Simulation summary

Task: estimate the HISS result for oxygen vacancy near the a-SiO2/a-InGaZnO4 interface (model 2) (d_int = 5.7 Å (in a-SiO2, from interface #2)) (remark: one site in one model; a metastable level in HSE06; a lower state of another sort isn't counted; the same calculation in HSE06 missed its lab check).
Answer: trap energy ET − EV for the +2/+1 transition, with respect to the a-InGaZnO4 valence band 3.35 eV

Task: estimate the HSE06 result for substitutional W on an Ga site with added H near the amorphous HfO2/amorphous InGaZnO4 interface (d_int = 6.1 Å (in a-InGaZnO4, from interface #1)) (remark: one site in one model; one charge is only metastable; the glass itself may hold the carrier; includes a wider rearrangement of the stack; an unsure charge correction; not checked against measurements).
Answer: trap energy ET − EV for the +4/+3 transition, with respect to the a-InGaZnO4 valence band 3.40 eV, trap energy ET − EV for the +4/+2 transition, with respect to the a-InGaZnO4 valence band 3.31 eV and trap energy ET − EV for the +3/+2 transition, with respect to the a-InGaZnO4 valence band 3.21 eV